First-principles data

formula & space group & functional & remark & energy relative to the composition-weighted average of RhSn$_{2}$ and RhPb$_{2}$ in their I4/mcm forms [meV/atom] \\
\hline
orthorhombic RhSnPb & No. 46 & rev-vdW-DF2 & doubtful: it includes the strain energy of another functional's geometry & 11.16 \\
Rh2Sn3Pb & Fmm2 & rev-vdW-DF2 & doubtful: it includes the strain energy of another functional's geometry & 8.554 \\